Simulation summary

[PBE] Ta2Nb2MoC5 (R-3m), +3% biaxial strain in the (0001) plane: a-axis lattice constant = 3.246 angstrom, c-axis lattice parameter = 37.74 angstrom, crystallographic density Dx = 10.18 g cm⁻³, average nearest-neighbor distance = 2.252 angstrom, shortest center-to-vertex distance in the Mo coordination polyhedron = 2.231 angstrom, longest center-to-vertex distance in the Mo coordination polyhedron = 2.231 angstrom
[PBE0@PBE] CdZnSeTe (R3m): calculated Eg = 2.3 eV
[LDA] La2O3 (lanthanum oxide) (P6/mmm), (0001)-plane biaxial strain: +1%: average high-frequency dielectric constant = 3.693, orientationally averaged refractive index in the long-wavelength limit = 1.922 [expt.: unstrained La2O3 (P-3m1): electronic permittivity 4 (from refractive index squared); unstrained La2O3 (phase not stated): refractive index 1.88 (at 525 nm, approximate, for 500-550 nm)]
[PBEsol] LuO3Y (R-3c) (remark: doubtful): average nearest-neighbor distance = 2.156 angstrom
[MACE-MPA-0 (machine-learned potential)] ordered Hf0.75Zr0.25O2 (I-42m): formation enthalpy = -3.6 eV/atom
[PET-OMat-S (machine-learned potential)] CdMg2O6Zn3 (P3m1), (11-20)-plane biaxial strain: -1.2%: mean atomic volume = 10 Å³ per atom
[PBE] ordered Bi2S1.5Se1.5, two-dimensional crystal: electron affinity χ = 5.2 eV
[revPBE] WTaC2 (P4/mmm), on the lattice of NbTaC2: calculated Eg = 0.0 eV
[PBEsol] cubic Ba2BiO6Ta, +1.5% [001] uniaxial strain, lateral dimensions fixed: electron effective mass m* = 0.63 m_0
[PBE] HfZrVSe6, sheet: net magnetization = 0.1 μB per atom
[r2SCAN] hcp copper: minimum optical phonon frequency ω_min at the Γ point (imaginary modes negative) = 114.5 cm⁻¹
[PBEsol] MgHgH3F (Amm2), at 2 GPa: a-axis lattice constant = 3.051 angstrom, lattice constant b = 6.391 angstrom, c-axis lattice parameter = 6.995 angstrom, crystallographic density Dx = 6.012 g cm⁻³, average nearest-neighbor distance = 1.876 angstrom, shortest center-to-vertex distance in the H coordination polyhedron = 1.775 angstrom